First-principles data

DFT-r2SCAN run on Pt2B [Pnnm] finished: Debye temperature (elastic) = 279.4 K
SevenNet-l3i5 (machine-learned potential) run on Co4Ni4N [I4/mmm], superlattice period 1 + 1 finished: Debye temperature (elastic) = 505.6 K
MACE-MPA-0 (machine-learned potential) run on SrSbO2Br [P2_1/m] finished: Debye temperature (elastic) = 222.6 K
DFT-HSE06 run on LaCoInGaBi [Pmmm], 1 + 1 superlattice finished: Debye temperature (elastic) = 223.1 K
PET-OMat-S (machine-learned potential) run on TaMoCoRh [Pmmm] finished: Debye temperature (elastic) = 352.7 K
MACE-MPA-0 (machine-learned potential) run on MnCdSe2 [P-3m1], 1 + 1 superlattice finished: Debye temperature (elastic) = 187.4 K
SevenNet-l3i5 (machine-learned potential) run on ordered HfTiTe1.5Se1.5 [Pm], superlattice period 1 + 1 finished: Debye temperature (elastic) = 190.7 K
PET-MAD-S 1.6 (machine-learned potential) run on MgCuAgSnTe4 [P222], superlattice period 1 + 1 finished: Debye temperature (elastic) = 175.2 K
DFT-HSE06 run on CdTiAl2 [P4/mmm] finished: Debye temperature (elastic) = 466.9 K
PET-MAD-S 1.6 (machine-learned potential) run on ordered Mg0.5Cd0.5At2 [I-4], superlattice period 1 + 1 (remark: doubtful: it relaxed to a cell whose proportions differ from the given one's by over 8%) finished: Debye temperature (elastic) = 79.15 K
MEAM (force field) run on Fe3Co [Pmmn] finished: Debye temperature (elastic) = 272.0 K
MACE-MPA-0 (machine-learned potential) run on Sr3Ca3Sn2O [P3m1], 1 + 1 superlattice finished: Debye temperature (elastic) = 240.9 K
MACE-MPA-0 (machine-learned potential) run on PdPbSe [Pca2_1] finished: Debye temperature (elastic) = 155.2 K
SevenNet-l3i5 (machine-learned potential) run on ordered Sc2In0.5Ga0.5S [P-6m2], superlattice period 1 + 1 finished: Debye temperature (elastic) = 347.6 K
DFT-PBEsol run on CsRbKCu3AsP [R3m], superlattice period 1 + 1 finished: Debye temperature (elastic) = 133.3 K
PET-MAD-S 1.6 (machine-learned potential) run on SrCuGe2 [Cmcm] finished: Debye temperature (elastic) = 318.6 K